Calculated properties

## SrIn4 (C2/m, no. 12)
DFT (r2SCAN) results
V/N: 32.5 Å³/atom

## ScSnS2Cl (Pnma, no. 62), spin-unpolarized
DFT (PBE) results
enthalpy of formation: -1.39 eV/atom

## MnAl2O5 (C2/c, no. 15)
r²SCAN+U results
remark: the magnetic order is undecided
net spin moment: 0.38 μB/atom

## Cs2KBiBr6 (P-1, no. 2)
r²SCAN+rVV10 results
enthalpy of formation: -1.59 eV/atom

## YbCrB4 (Cmmm)
DFT (r2SCAN) results
V/N: 9.6 Å³/atom

## SrRuSbO6 (P-31m, no. 162)
DFT (r2SCAN) results
largest site-resolved magnetic moment: 1.41 μ_B
saturation magnetization: 0.00 T
E(lowest non-FM order) − E(FM): -230 meV per magnetic atom

## Sc3ZrSi4 (Pmm2, no. 25)
DFT (r2SCAN) results
net spin moment: 0.00 μB/atom

## Sm2CoCrO6 (P21/c)
DFT (r2SCAN) results
remark: 4f moments left out
largest site-resolved magnetic moment: 2.32 μ_B
saturation magnetization: 0.00 T
E(lowest non-FM order) − E(FM): -47 meV per magnetic atom

## Pd6Ga2Ge (P-62m)
DFT (PBE) results
volumetric mass density: 10.17 g/cc
cohesive energy (E_coh): 4.04 eV/atom
density of states at the Fermi level: 0.38 per eV per atom

## Be8O2N3F3 (P-3m1)
r²SCAN+rVV10 results
net spin moment: 0.00 μB/atom

## KCrO2 (R3m, no. 160)
DFT (PBE) results
calculated minimum vertical gap between the valence and conduction bands: 1.87 eV

## CaNi2Cd2Zn (P6/mmm, no. 191)
DFT (r2SCAN) results
volumetric mass density: 6.98 g/cc
ΔE vs. competing phases: 103 meV/atom
cohesive energy (E_coh): 2.67 eV/atom
density of states at the Fermi level: 0.55 per eV per atom